DFT results

* ScNbRu₄ (space group F4̄3m): r2SCAN meta-GGA ΔEf -0.20 eV atom⁻¹
* Hg2MgZn3S6 (space group Cm): HSE06 hybrid DFT ΔEf -0.81 eV atom⁻¹